DFT results

Crystal  Symmetry  Functional  Remark  Result
Na3HTe  Pm-3m, no. 221  the Bethe-Salpeter equation (on r²SCAN's bands)  -  binding energy of the lowest singlet exciton by the Bethe-Salpeter equation 0.375 eV; height of the first bright exciton above the lowest singlet 0.000 meV; total oscillator strength of the first bright exciton 12.65 per nm³; best-polarised oscillator strength of the first bright exciton 12.7 per nm³; height of the lowest singlet exciton above the lowest triplet 171.3 meV
Nb2O2Cl3F  C2, no. 5  r²SCAN+rVV10  -  formation energy -2.36 eV per atom
NHF6  P3m1, no. 156  HSE06  -  computed least direct gap 5.17 eV
HfTaRu2  Fm-3m  r2SCAN  the magnetic order is undecided  magnetic moment 0.08 μB per atom